Relaxed structures from a DFT study of atomic N adsorbed on hydroxylated α-Al2O3(1-102), with 4.1 terminal OH and 4.1 bridging OH per nm²

They can include metastable forms and reference structures, such as a clean host or a free molecule. Learned potentials proposed many of the starting structures, and made any amorphous part.

A slab (Al60H20NO100, net moment 1 μB), relaxed in r2SCAN+rVV10 with the first 65 atoms held:
181
Lattice="10.7983 0 0 0.6738 11.2722 0 0 0 30" pbc="T T F"
H 9.309 0.597 5
H 5.128 2.852 5.002
H 0.938 5.106 5
H 7.551 7.364 5.001
H 3.372 9.616 5.002
O 9.184 0.006 5.743
O 5 2.26 5.744
O 0.815 4.515 5.743
O 7.428 6.771 5.744
O 3.245 9.024 5.744
H 6.199 1.309 6.363
H 2.016 3.564 6.362
H 8.631 5.818 6.363
H 4.444 8.073 6.362
H 11.059 10.328 6.363
O 6.59 0.655 7.027
O 2.405 2.909 7.026
O 9.019 5.164 7.027
O 4.834 7.418 7.027
O 0.65 9.673 7.026
O 1.938 0.255 7.116
O 8.552 2.51 7.116
O 4.368 4.764 7.116
O 10.981 7.018 7.116
O 6.796 9.273 7.116
Al 8.48 0.653 7.254
Al 4.296 2.907 7.255
Al 10.91 5.162 7.255
Al 6.725 7.416 7.255
Al 2.541 9.671 7.255
Al 1.013 1.689 7.575
Al 7.627 3.944 7.575
Al 3.443 6.198 7.575
Al 10.056 8.452 7.575
Al 5.872 10.707 7.576
O 10.252 0.896 8.113
O 4.387 1.123 8.067
O 6.068 3.151 8.114
O 0.202 3.378 8.067
O 1.883 5.405 8.114
O 6.816 5.633 8.067
O 8.497 7.659 8.114
O 2.631 7.887 8.067
O 4.312 9.914 8.114
O 9.245 10.141 8.067
Al 2.867 0.288 8.807
Al 9.481 2.543 8.807
Al 5.297 4.797 8.807
Al 1.112 7.052 8.807
Al 7.726 9.306 8.807
Al 6.195 1.466 8.877
Al 2.01 3.721 8.877
Al 8.624 5.976 8.878
Al 4.439 8.23 8.877
Al 11.053 10.484 8.877
O 7.992 1.322 9.22
O 1.819 1.793 9.235
O 3.807 3.576 9.22
O 8.433 4.047 9.235
O 10.421 5.831 9.22
O 4.249 6.301 9.235
O 6.236 8.085 9.22
O 10.862 8.556 9.235
O 2.051 10.34 9.22
O 6.678 10.811 9.236
O 10.096 2.155 10.539
O 5.913 4.409 10.536
O 1.725 6.664 10.537
O 8.342 8.916 10.537
O 4.152 11.172 10.535
O 5.494 1.724 10.555
O 1.306 3.976 10.56
O 7.921 6.227 10.559
O 3.736 8.486 10.558
O 10.353 10.741 10.558
Al 8.591 0.925 10.901
Al 1.106 2.059 10.932
Al 4.401 3.178 10.9
Al 7.721 4.312 10.931
Al 11.015 5.436 10.902
Al 3.534 6.569 10.93
Al 6.83 7.684 10.9
Al 10.152 8.826 10.931
Al 2.65 9.947 10.903
Al 5.96 11.076 10.927
O 7.101 0.094 11.629
O 1.233 0.351 11.617
O 2.912 2.348 11.634
O 7.849 2.602 11.614
O 9.526 4.603 11.635
O 3.658 4.856 11.61
O 5.34 6.855 11.627
O 10.273 7.113 11.611
O 1.158 9.115 11.632
O 6.09 9.362 11.605
Al 3.035 0.639 12.326
Al 6.357 1.77 12.336
Al 9.654 2.891 12.32
Al 2.162 4.028 12.341
Al 5.47 5.144 12.304
Al 8.784 6.278 12.344
Al 1.282 7.404 12.311
Al 4.596 8.539 12.338
Al 7.901 9.65 12.301
Al 11.219 10.79 12.348
O 4.852 0.532 12.685
O 9.455 0.976 12.688
O 0.661 2.795 12.716
O 5.271 3.232 12.677
O 7.275 5.045 12.714
O 1.075 5.487 12.684
O 3.089 7.309 12.704
O 7.695 7.731 12.679
O 9.708 9.563 12.706
O 3.51 9.995 12.688
O 2.343 0.903 14.032
O 6.961 1.379 14.019
O 8.934 3.157 14.021
O 2.755 3.645 14.017
O 4.755 5.403 14.001
O 9.378 5.887 14.029
O 0.567 7.679 14.003
O 5.192 8.13 14.013
O 7.18 9.905 13.988
O 1.018 10.406 14.034
Al 4.541 3.488 14.341
Al 5.439 0.117 14.402
Al 8.757 1.227 14.365
Al 0.376 5.75 14.365
Al 3.703 6.92 14.43
Al 6.984 7.984 14.353
Al 10.322 9.179 14.438
Al 2.826 10.282 14.385
Al 1.292 2.388 14.45
Al 7.888 4.66 14.45
O 4.694 1.804 15.031
O 0.498 4.07 15.149
O 7.114 6.306 15.128
O 9.543 10.819 15.129
O 10.539 1.579 15.197
O 6.357 3.822 15.236
O 2.18 6.099 15.159
O 8.795 8.335 15.173
O 2.94 8.581 15.151
O 4.62 10.581 15.168
Al 7.987 10.009 15.648
Al 9.741 3.264 15.688
Al 5.55 5.519 15.658
Al 1.377 7.784 15.662
Al 3.199 1.023 15.774
Al 6.431 1.983 15.908
Al 2.24 4.306 15.978
Al 8.893 6.557 15.989
Al 4.692 8.8 15.999
Al 11.324 11.064 16.005
O 6.372 0.155 16.081
O 2.197 2.457 16.107
O 8.812 4.7 16.135
O 4.629 6.946 16.111
O 11.244 9.211 16.127
O 4.125 4.338 16.226
O 10.78 6.563 16.216
O 6.585 8.801 16.223
O 8.305 2.051 16.253
O 2.422 11.075 16.25
H 8.699 1.385 16.9
H 4.453 3.687 16.932
H 0.382 5.907 16.877
H 6.979 8.141 16.877
H 2.809 10.402 16.897
O 9.924 0.427 17.509
N 5.262 2.373 17.474
O 1.49 4.877 17.504
O 8.185 7.202 17.499
O 3.935 9.358 17.52
O 4.265 1.352 17.566
H 3.604 1.722 18.172
H 2.031 5.23 18.21
H 4.49 9.703 18.22
H 10.48 11.104 18.25
H 8.094 6.621 18.255

A slab (Al60H20NO100, net moment 1 μB), relaxed in r2SCAN+rVV10 with the first 65 atoms held:
181
Lattice="10.7983 0 0 0.6738 11.2722 0 0 0 30" pbc="T T F"
H 9.309 0.597 5
H 5.128 2.852 5.002
H 0.938 5.106 5
H 7.551 7.364 5.001
H 3.372 9.616 5.002
O 9.184 0.006 5.743
O 5 2.26 5.744
O 0.815 4.515 5.743
O 7.428 6.771 5.744
O 3.245 9.024 5.744
H 6.199 1.309 6.363
H 2.016 3.564 6.362
H 8.631 5.818 6.363
H 4.444 8.073 6.362
H 11.059 10.328 6.363
O 6.59 0.655 7.027
O 2.405 2.909 7.026
O 9.019 5.164 7.027
O 4.834 7.418 7.027
O 0.65 9.673 7.026
O 1.938 0.255 7.116
O 8.552 2.51 7.116
O 4.368 4.764 7.116
O 10.981 7.018 7.116
O 6.796 9.273 7.116
Al 8.48 0.653 7.254
Al 4.296 2.907 7.255
Al 10.91 5.162 7.255
Al 6.725 7.416 7.255
Al 2.541 9.671 7.255
Al 1.013 1.689 7.575
Al 7.627 3.944 7.575
Al 3.443 6.198 7.575
Al 10.056 8.452 7.575
Al 5.872 10.707 7.576
O 10.252 0.896 8.113
O 4.387 1.123 8.067
O 6.068 3.151 8.114
O 0.202 3.378 8.067
O 1.883 5.405 8.114
O 6.816 5.633 8.067
O 8.497 7.659 8.114
O 2.631 7.887 8.067
O 4.312 9.914 8.114
O 9.245 10.141 8.067
Al 2.867 0.288 8.807
Al 9.481 2.543 8.807
Al 5.297 4.797 8.807
Al 1.112 7.052 8.807
Al 7.726 9.306 8.807
Al 6.195 1.466 8.877
Al 2.01 3.721 8.877
Al 8.624 5.976 8.878
Al 4.439 8.23 8.877
Al 11.053 10.484 8.877
O 7.992 1.322 9.22
O 1.819 1.793 9.235
O 3.807 3.576 9.22
O 8.433 4.047 9.235
O 10.421 5.831 9.22
O 4.249 6.301 9.235
O 6.236 8.085 9.22
O 10.862 8.556 9.235
O 2.051 10.34 9.22
O 6.678 10.811 9.236
O 10.093 2.151 10.542
O 5.913 4.407 10.539
O 1.726 6.663 10.536
O 8.344 8.918 10.537
O 4.154 11.174 10.535
O 5.494 1.723 10.558
O 1.306 3.975 10.557
O 7.922 6.228 10.558
O 3.735 8.485 10.555
O 10.35 10.741 10.563
Al 8.587 0.931 10.907
Al 1.102 2.063 10.93
Al 4.405 3.179 10.901
Al 7.723 4.311 10.933
Al 11.014 5.43 10.901
Al 3.534 6.565 10.928
Al 6.834 7.685 10.899
Al 10.151 8.824 10.93
Al 2.645 9.944 10.9
Al 5.965 11.081 10.929
O 7.097 0.093 11.624
O 1.229 0.35 11.614
O 2.912 2.35 11.627
O 7.848 2.603 11.62
O 9.527 4.6 11.633
O 3.661 4.856 11.609
O 5.343 6.856 11.627
O 10.274 7.112 11.609
O 1.155 9.116 11.635
O 6.09 9.367 11.606
Al 3.038 0.642 12.304
Al 6.36 1.772 12.348
Al 9.653 2.889 12.334
Al 2.173 4.025 12.342
Al 5.471 5.143 12.31
Al 8.783 6.276 12.343
Al 1.283 7.398 12.304
Al 4.601 8.532 12.329
Al 7.897 9.656 12.303
Al 11.205 10.801 12.345
O 4.843 0.545 12.702
O 9.447 0.978 12.71
O 0.666 2.797 12.71
O 5.265 3.228 12.688
O 7.278 5.044 12.711
O 1.082 5.482 12.683
O 3.09 7.306 12.698
O 7.695 7.737 12.677
O 9.705 9.566 12.715
O 3.513 9.991 12.671
O 2.331 0.905 14.003
O 6.946 1.356 14.016
O 8.971 3.17 14.034
O 2.769 3.628 14.022
O 4.745 5.419 13.997
O 9.384 5.9 14.016
O 0.57 7.67 13.998
O 5.191 8.142 14.012
O 7.187 9.916 13.995
O 1.022 10.398 14.031
Al 6.983 7.989 14.35
Al 2.846 10.243 14.35
Al 5.47 0.153 14.42
Al 8.733 1.278 14.418
Al 1.278 2.408 14.437
Al 4.566 3.494 14.369
Al 0.373 5.736 14.359
Al 3.702 6.917 14.427
Al 10.302 9.142 14.43
Al 7.892 4.639 14.454
O 4.68 1.806 15.149
O 0.517 4.059 15.139
O 7.11 6.319 15.119
O 2.936 8.563 15.117
O 10.569 1.548 15.195
O 6.339 3.84 15.2
O 2.183 6.087 15.171
O 8.796 8.338 15.169
O 4.62 10.585 15.155
O 9.559 10.824 15.187
Al 3.128 1.006 15.674
Al 5.553 5.523 15.654
Al 1.382 7.762 15.654
Al 7.976 10.02 15.654
Al 9.795 3.279 15.77
Al 11.382 11.028 15.845
Al 2.27 4.303 15.989
Al 8.882 6.558 15.967
Al 4.71 8.806 15.976
O 6.339 0.147 16.121
Al 6.318 2.004 16.114
O 2.195 2.438 16.127
O 8.806 4.727 16.102
O 4.63 6.956 16.12
O 11.253 9.197 16.118
O 4.139 4.321 16.217
O 10.779 6.558 16.208
O 6.594 8.795 16.205
O 2.434 11.045 16.193
N 8.202 2.017 16.278
H 4.5 3.671 16.906
H 0.361 5.907 16.877
H 6.984 8.141 16.867
H 2.819 10.389 16.865
O 9.066 2.396 17.282
O 1.561 4.947 17.503
O 8.202 7.217 17.492
O 3.993 9.454 17.483
O 10.259 0.212 17.628
O 5.457 2.577 17.566
H 9.752 1.097 17.652
H 10.464 10.802 18.117
H 1.443 4.354 18.246
H 8.087 6.616 18.229
H 3.869 8.865 18.228
H 5.912 2.698 18.399

A slab (Al60H20NO100, net moment 1 μB), relaxed in r2SCAN+rVV10 with the first 65 atoms held:
181
Lattice="10.7983 0 0 0.6738 11.2722 0 0 0 30" pbc="T T F"
H 9.309 0.597 5
H 5.128 2.852 5.002
H 0.938 5.106 5
H 7.551 7.364 5.001
H 3.372 9.616 5.002
O 9.184 0.006 5.743
O 5 2.26 5.744
O 0.815 4.515 5.743
O 7.428 6.771 5.744
O 3.245 9.024 5.744
H 6.199 1.309 6.363
H 2.016 3.564 6.362
H 8.631 5.818 6.363
H 4.444 8.073 6.362
H 11.059 10.328 6.363
O 6.59 0.655 7.027
O 2.405 2.909 7.026
O 9.019 5.164 7.027
O 4.834 7.418 7.027
O 0.65 9.673 7.026
O 1.938 0.255 7.116
O 8.552 2.51 7.116
O 4.368 4.764 7.116
O 10.981 7.018 7.116
O 6.796 9.273 7.116
Al 8.48 0.653 7.254
Al 4.296 2.907 7.255
Al 10.91 5.162 7.255
Al 6.725 7.416 7.255
Al 2.541 9.671 7.255
Al 1.013 1.689 7.575
Al 7.627 3.944 7.575
Al 3.443 6.198 7.575
Al 10.056 8.452 7.575
Al 5.872 10.707 7.576
O 10.252 0.896 8.113
O 4.387 1.123 8.067
O 6.068 3.151 8.114
O 0.202 3.378 8.067
O 1.883 5.405 8.114
O 6.816 5.633 8.067
O 8.497 7.659 8.114
O 2.631 7.887 8.067
O 4.312 9.914 8.114
O 9.245 10.141 8.067
Al 2.867 0.288 8.807
Al 9.481 2.543 8.807
Al 5.297 4.797 8.807
Al 1.112 7.052 8.807
Al 7.726 9.306 8.807
Al 6.195 1.466 8.877
Al 2.01 3.721 8.877
Al 8.624 5.976 8.878
Al 4.439 8.23 8.877
Al 11.053 10.484 8.877
O 7.992 1.322 9.22
O 1.819 1.793 9.235
O 3.807 3.576 9.22
O 8.433 4.047 9.235
O 10.421 5.831 9.22
O 4.249 6.301 9.235
O 6.236 8.085 9.22
O 10.862 8.556 9.235
O 2.051 10.34 9.22
O 6.678 10.811 9.236
O 10.093 2.151 10.542
O 5.912 4.407 10.538
O 1.727 6.663 10.535
O 8.343 8.918 10.537
O 4.155 11.174 10.536
O 5.493 1.722 10.558
O 1.307 3.975 10.557
O 7.921 6.229 10.558
O 3.736 8.486 10.555
O 10.35 10.741 10.563
Al 8.587 0.93 10.907
Al 1.102 2.062 10.93
Al 4.405 3.179 10.901
Al 7.722 4.311 10.933
Al 11.014 5.429 10.9
Al 3.535 6.565 10.928
Al 6.835 7.687 10.9
Al 10.151 8.824 10.93
Al 2.645 9.944 10.9
Al 5.965 11.081 10.929
O 7.096 0.092 11.624
O 1.23 0.35 11.614
O 2.912 2.35 11.629
O 7.847 2.603 11.619
O 9.527 4.599 11.631
O 3.661 4.855 11.609
O 5.343 6.857 11.627
O 10.274 7.112 11.607
O 1.155 9.116 11.635
O 6.09 9.367 11.608
Al 3.039 0.642 12.305
Al 6.36 1.771 12.349
Al 9.652 2.888 12.332
Al 2.173 4.023 12.343
Al 5.471 5.143 12.31
Al 8.782 6.277 12.34
Al 1.283 7.397 12.301
Al 4.602 8.533 12.329
Al 7.897 9.657 12.307
Al 11.205 10.801 12.345
O 4.843 0.544 12.704
O 9.444 0.978 12.708
O 0.666 2.796 12.708
O 5.265 3.228 12.689
O 7.277 5.045 12.709
O 1.082 5.48 12.68
O 3.091 7.306 12.697
O 7.695 7.739 12.677
O 9.706 9.566 12.717
O 3.513 9.991 12.671
O 2.328 0.901 14.007
O 6.946 1.356 14.016
O 8.968 3.172 14.031
O 2.768 3.624 14.025
O 4.745 5.419 13.996
O 9.383 5.9 14.011
O 0.57 7.665 13.992
O 5.193 8.145 14.014
O 7.191 9.917 14.002
O 1.022 10.401 14.029
Al 2.84 10.242 14.346
Al 5.473 0.152 14.423
Al 8.734 1.278 14.418
Al 1.274 2.404 14.436
Al 4.567 3.493 14.37
Al 0.37 5.737 14.355
Al 3.703 6.916 14.425
Al 6.987 7.994 14.352
Al 10.303 9.137 14.431
Al 7.889 4.643 14.45
O 0.518 4.06 15.136
O 7.108 6.321 15.113
O 2.936 8.563 15.112
O 10.565 1.549 15.185
O 4.678 1.807 15.152
O 6.338 3.84 15.201
O 2.184 6.086 15.168
O 8.795 8.337 15.171
O 4.613 10.586 15.16
O 9.561 10.828 15.196
Al 1.383 7.758 15.648
Al 3.127 1.005 15.674
Al 5.554 5.524 15.653
Al 7.981 10.022 15.674
Al 9.793 3.286 15.759
Al 11.367 11.018 15.851
Al 2.269 4.302 15.985
Al 8.879 6.56 15.968
Al 4.712 8.805 15.969
O 6.334 0.149 16.121
Al 6.317 2.003 16.12
O 2.19 2.435 16.134
O 8.804 4.731 16.096
O 4.628 6.956 16.119
O 11.26 9.189 16.101
O 4.138 4.321 16.216
O 10.776 6.556 16.203
O 6.593 8.796 16.21
O 2.427 11.047 16.223
N 8.202 2.017 16.28
H 4.498 3.673 16.907
H 0.357 5.908 16.874
H 6.982 8.138 16.873
H 2.835 10.362 16.858
O 9.069 2.417 17.275
O 1.564 4.949 17.499
O 8.183 7.206 17.487
O 3.984 9.443 17.482
O 10.203 0.219 17.627
H 9.778 1.149 17.623
O 5.455 2.577 17.571
H 8.086 6.618 18.236
H 3.84 8.825 18.2
H 0.129 0.213 18.259
H 1.465 4.371 18.255
H 5.915 2.693 18.401

A slab (Al60H20NO100, net moment 1 μB), relaxed in r2SCAN+rVV10 with the first 65 atoms held:
181
Lattice="10.7983 0 0 0.6738 11.2722 0 0 0 30" pbc="T T F"
H 9.309 0.597 5
H 5.128 2.852 5.002
H 0.938 5.106 5
H 7.551 7.364 5.001
H 3.372 9.616 5.002
O 9.184 0.006 5.743
O 5 2.26 5.744
O 0.815 4.515 5.743
O 7.428 6.771 5.744
O 3.245 9.024 5.744
H 6.199 1.309 6.363
H 2.016 3.564 6.362
H 8.631 5.818 6.363
H 4.444 8.073 6.362
H 11.059 10.328 6.363
O 6.59 0.655 7.027
O 2.405 2.909 7.026
O 9.019 5.164 7.027
O 4.834 7.418 7.027
O 0.65 9.673 7.026
O 1.938 0.255 7.116
O 8.552 2.51 7.116
O 4.368 4.764 7.116
O 10.981 7.018 7.116
O 6.796 9.273 7.116
Al 8.48 0.653 7.254
Al 4.296 2.907 7.255
Al 10.91 5.162 7.255
Al 6.725 7.416 7.255
Al 2.541 9.671 7.255
Al 1.013 1.689 7.575
Al 7.627 3.944 7.575
Al 3.443 6.198 7.575
Al 10.056 8.452 7.575
Al 5.872 10.707 7.576
O 10.252 0.896 8.113
O 4.387 1.123 8.067
O 6.068 3.151 8.114
O 0.202 3.378 8.067
O 1.883 5.405 8.114
O 6.816 5.633 8.067
O 8.497 7.659 8.114
O 2.631 7.887 8.067
O 4.312 9.914 8.114
O 9.245 10.141 8.067
Al 2.867 0.288 8.807
Al 9.481 2.543 8.807
Al 5.297 4.797 8.807
Al 1.112 7.052 8.807
Al 7.726 9.306 8.807
Al 6.195 1.466 8.877
Al 2.01 3.721 8.877
Al 8.624 5.976 8.878
Al 4.439 8.23 8.877
Al 11.053 10.484 8.877
O 7.992 1.322 9.22
O 1.819 1.793 9.235
O 3.807 3.576 9.22
O 8.433 4.047 9.235
O 10.421 5.831 9.22
O 4.249 6.301 9.235
O 6.236 8.085 9.22
O 10.862 8.556 9.235
O 2.051 10.34 9.22
O 6.678 10.811 9.236
O 10.091 2.151 10.539
O 5.917 4.405 10.538
O 1.727 6.666 10.535
O 8.342 8.919 10.54
O 4.149 11.169 10.533
O 5.497 1.724 10.556
O 1.302 3.976 10.555
O 7.925 6.23 10.558
O 3.737 8.489 10.558
O 10.351 10.739 10.559
Al 8.589 0.924 10.902
Al 1.103 2.059 10.931
Al 4.401 3.178 10.905
Al 7.724 4.313 10.933
Al 11.018 5.436 10.902
Al 3.538 6.565 10.93
Al 6.83 7.683 10.898
Al 10.154 8.825 10.931
Al 2.653 9.949 10.903
Al 5.954 11.079 10.919
O 7.098 0.099 11.644
O 1.231 0.349 11.618
O 2.909 2.342 11.617
O 7.846 2.599 11.628
O 9.529 4.6 11.633
O 3.659 4.852 11.598
O 5.344 6.858 11.62
O 10.274 7.114 11.612
O 1.16 9.117 11.635
O 6.093 9.368 11.612
Al 3.016 0.648 12.332
Al 6.354 1.779 12.345
Al 9.66 2.889 12.321
Al 2.161 4.024 12.326
Al 5.474 5.141 12.306
Al 8.792 6.274 12.345
Al 1.288 7.4 12.31
Al 4.591 8.539 12.336
Al 7.9 9.649 12.302
Al 11.224 10.79 12.348
O 4.842 0.538 12.664
O 9.45 0.968 12.69
O 0.659 2.782 12.706
O 5.27 3.228 12.701
O 7.287 5.05 12.707
O 1.079 5.487 12.676
O 3.095 7.311 12.698
O 7.695 7.732 12.682
O 9.71 9.564 12.71
O 3.518 10.004 12.7
O 8.925 3.141 14.019
O 2.747 3.618 13.973
O 4.782 5.445 13.961
O 9.386 5.877 14.033
O 0.579 7.676 13.998
O 5.197 8.145 14.014
O 7.176 9.924 14.005
O 1.021 10.416 14.042
O 2.368 0.9 14.055
O 6.949 1.317 14.08
Al 5.383 0.112 14.331
Al 6.967 7.93 14.345
Al 8.781 1.218 14.37
Al 4.499 3.518 14.395
Al 7.893 4.669 14.446
Al 0.402 5.727 14.372
Al 3.71 6.909 14.425
Al 10.361 9.17 14.424
Al 2.842 10.312 14.408
Al 1.326 2.408 14.462
O 4.738 1.771 15.042
O 0.503 4.059 15.125
O 8.825 8.305 15.143
O 2.946 8.592 15.138
O 9.533 10.809 15.14
O 10.535 1.569 15.203
O 6.41 3.82 15.2
O 2.183 6.106 15.158
O 7.107 6.286 15.151
O 4.667 10.575 15.213
Al 8.045 9.907 15.603
Al 9.765 3.267 15.665
Al 5.489 5.471 15.687
Al 1.393 7.774 15.658
Al 6.434 2.098 15.83
Al 3.24 1.073 15.917
Al 2.369 4.32 16.035
Al 8.912 6.534 15.983
Al 4.702 8.788 15.98
Al 11.341 11.064 16.013
O 2.18 2.478 16.118
O 4.166 4.301 16.086
O 8.828 4.685 16.147
O 4.634 6.961 16.117
O 11.256 9.208 16.126
O 6.428 0.085 16.223
O 8.282 2.039 16.248
O 10.792 6.555 16.214
O 6.626 8.792 16.215
O 2.441 11.076 16.271
H 8.673 1.381 16.9
H 0.402 5.901 16.875
H 7.014 8.125 16.874
H 2.809 10.412 16.924
H 6.437 11.147 16.897
O 9.914 0.416 17.511
O 4.273 1.285 17.546
N 5.353 2.06 17.517
O 1.595 4.998 17.505
O 8.219 7.219 17.488
O 4.089 9.438 17.526
H 1.478 4.411 18.253
H 8.12 6.653 18.253
H 3.964 8.826 18.252
H 10.52 11.105 18.267
H 5.473 2.461 18.447

A slab (Al60H20O100), relaxed in r2SCAN+rVV10 with the first 65 atoms held:
180
Lattice="10.7983 0 0 0.6738 11.2722 0 0 0 30" pbc="T T F"
H 9.309 0.597 5
H 5.128 2.852 5.002
H 0.938 5.106 5
H 7.551 7.364 5.001
H 3.372 9.616 5.002
O 9.184 0.006 5.743
O 5 2.26 5.744
O 0.815 4.515 5.743
O 7.428 6.771 5.744
O 3.245 9.024 5.744
H 6.199 1.309 6.363
H 2.016 3.564 6.362
H 8.631 5.818 6.363
H 4.444 8.073 6.362
H 11.059 10.328 6.363
O 6.59 0.655 7.027
O 2.405 2.909 7.026
O 9.019 5.164 7.027
O 4.834 7.418 7.027
O 0.65 9.673 7.026
O 1.938 0.255 7.116
O 8.552 2.51 7.116
O 4.368 4.764 7.116
O 10.981 7.018 7.116
O 6.796 9.273 7.116
Al 8.48 0.653 7.254
Al 4.296 2.907 7.255
Al 10.91 5.162 7.255
Al 6.725 7.416 7.255
Al 2.541 9.671 7.255
Al 1.013 1.689 7.575
Al 7.627 3.944 7.575
Al 3.443 6.198 7.575
Al 10.056 8.452 7.575
Al 5.872 10.707 7.576
O 10.252 0.896 8.113
O 4.387 1.123 8.067
O 6.068 3.151 8.114
O 0.202 3.378 8.067
O 1.883 5.405 8.114
O 6.816 5.633 8.067
O 8.497 7.659 8.114
O 2.631 7.887 8.067
O 4.312 9.914 8.114
O 9.245 10.141 8.067
Al 2.867 0.288 8.807
Al 9.481 2.543 8.807
Al 5.297 4.797 8.807
Al 1.112 7.052 8.807
Al 7.726 9.306 8.807
Al 6.195 1.466 8.877
Al 2.01 3.721 8.877
Al 8.624 5.976 8.878
Al 4.439 8.23 8.877
Al 11.053 10.484 8.877
O 7.992 1.322 9.22
O 1.819 1.793 9.235
O 3.807 3.576 9.22
O 8.433 4.047 9.235
O 10.421 5.831 9.22
O 4.249 6.301 9.235
O 6.236 8.085 9.22
O 10.862 8.556 9.235
O 2.051 10.34 9.22
O 6.678 10.811 9.236
O 10.1 2.158 10.533
O 5.91 4.404 10.542
O 1.728 6.664 10.536
O 8.338 8.917 10.537
O 4.156 11.172 10.538
O 5.491 1.722 10.559
O 1.307 3.978 10.558
O 7.916 6.228 10.561
O 3.738 8.484 10.56
O 10.352 10.738 10.554
Al 8.596 0.923 10.897
Al 1.11 2.056 10.932
Al 4.396 3.179 10.901
Al 7.719 4.313 10.93
Al 11.017 5.439 10.901
Al 3.537 6.568 10.932
Al 6.824 7.687 10.903
Al 10.148 8.827 10.928
Al 2.656 9.948 10.906
Al 5.956 11.072 10.927
O 7.099 0.095 11.627
O 1.236 0.348 11.611
O 2.914 2.346 11.632
O 7.852 2.603 11.607
O 9.524 4.608 11.63
O 3.661 4.854 11.617
O 5.339 6.849 11.631
O 10.271 7.116 11.607
O 1.159 9.114 11.627
O 6.085 9.364 11.61
Al 3.029 0.639 12.343
Al 6.357 1.766 12.318
Al 9.662 2.901 12.305
Al 2.155 4.027 12.337
Al 5.466 5.141 12.317
Al 8.781 6.288 12.336
Al 1.286 7.406 12.309
Al 4.59 8.537 12.348
Al 7.894 9.652 12.306
Al 11.232 10.78 12.342
O 4.852 0.545 12.71
O 9.471 0.975 12.662
O 0.665 2.792 12.709
O 5.273 3.224 12.696
O 7.271 5.045 12.721
O 1.072 5.489 12.678
O 3.09 7.303 12.707
O 7.689 7.737 12.684
O 9.703 9.564 12.701
O 3.512 9.995 12.697
O 2.362 0.901 14.037
O 7.01 1.396 13.981
O 8.945 3.165 14.01
O 2.751 3.643 14.008
O 4.753 5.383 14.031
O 9.372 5.897 14.018
O 0.565 7.676 13.997
O 5.192 8.109 14.012
O 7.163 9.919 13.996
O 1.015 10.401 14.027
Al 8.825 1.219 14.331
Al 4.511 3.476 14.346
Al 5.365 0.083 14.43
Al 1.322 2.36 14.445
Al 7.912 4.683 14.447
Al 0.368 5.76 14.355
Al 3.704 6.929 14.444
Al 6.976 7.991 14.365
Al 10.319 9.177 14.43
Al 2.836 10.315 14.416
O 4.734 1.836 15.145
O 0.488 4.086 15.126
O 7.114 6.306 15.139
O 9.541 10.825 15.112
O 10.539 1.577 15.179
O 2.178 6.094 15.161
O 8.784 8.344 15.168
O 2.935 8.572 15.159
O 4.606 10.558 15.195
O 6.375 3.815 15.273
Al 7.984 10.029 15.647
Al 6.549 1.974 15.662
Al 9.756 3.272 15.676
Al 5.559 5.521 15.676
Al 1.37 7.787 15.662
Al 3.208 1.034 16.026
Al 2.188 4.314 15.975
Al 8.893 6.571 16.004
Al 11.312 11.05 16.003
O 6.392 0.208 16.07
O 2.158 2.485 16.096
O 8.821 4.708 16.128
O 4.627 6.938 16.133
Al 4.67 8.805 16.056
O 11.218 9.203 16.12
O 8.316 2.069 16.244
O 10.774 6.571 16.211
O 6.581 8.821 16.226
O 2.373 11.044 16.239
O 4.105 4.309 16.258
H 8.703 1.382 16.887
H 4.268 3.59 16.887
H 0.376 5.915 16.879
H 6.972 8.177 16.895
H 2.758 10.366 16.888
O 9.876 0.437 17.483
O 1.436 4.891 17.495
O 8.182 7.216 17.504
O 3.934 1 17.64
O 3.95 9.384 17.568
H 4.413 10.142 17.953
H 3.319 1.282 18.321
H 1.943 5.161 18.261
H 8.142 6.687 18.3
H 10.461 11.161 18.262
